Calculated properties

According to PBEsol ΔSCF on r2SCAN+rVV10 geometries, a surface Al atom (bonded to F and 3 O, and to O of the adsorbate; 1.5 Å below the adsorbate-free surface's top heavy atom) beside intact adsorbed acetylacetone (enol) on am-Al2O3 with a surface F concentration of 7.2 at./nm² (coverage 0.90 × 10¹⁴ cm⁻²) (remark: its lab check passed, but had no case like this; one small patch, and a learned potential made the glass; the surface is metastable, as it has a lower form; its calibration, in a metal, may not carry over) has a core-level Al 2p3/2 binding energy (from the vacuum level of the adsorbate-free surface, calibrated to one measured line) of 81.39 eV.